Calculated properties

We ran PBEsol on SiSe2 in P3221 and found that its Debye temperature derived from elastic moduli is 188.4 K.

We ran PBEsol on rhombohedral GaBAs₂ in R3m, no. 160 (-1.5% biaxial strain in the (0001) plane) and found that its Debye temperature derived from elastic moduli is 431.5 K.

In experiments on Zr (P63/mmc), the Debye temperature is 291 K (α (hcp)). We ran PBE on alpha-Zr in P63/mmc and found that its Debye temperature derived from elastic moduli is 266.9 K.

We ran PBEsol on NbVN2 in P-6m2 and found that its Debye temperature derived from elastic moduli is 873.7 K.

When tetragonal Sr₅Pb₃ in I4/mmm, no. 139 is calculated with PBE, the Debye temperature derived from elastic moduli is 148.1 K.

We ran PBEsol on hexagonal AuAg₂Sn in P6̄m2, no. 187 and found that its Debye temperature derived from elastic moduli is 139.4 K.

When rhombohedral HfTiC in R3m, no. 160 is calculated with PBEsol, the Debye temperature derived from elastic moduli is 406.8 K.

We ran PBEsol on TiAgGa2 in P-6m2 and found that its Debye temperature derived from elastic moduli is 359.9 K.